DFT results

Calculations on a SrTiO3-based perovskite alloy with 1 La on the Sr sublattice and 1 Sc on the Ti sublattice per 8 formula units (single quasirandom atomic arrangement, relaxed to σ_ij = 0) with LDA (remark: not checked against measurements) yield a ΔE vs. 0.875 SrTiO3 (perovskite) + 0.125 LaScO3 (perovskite) of 26.1 meV per formula unit.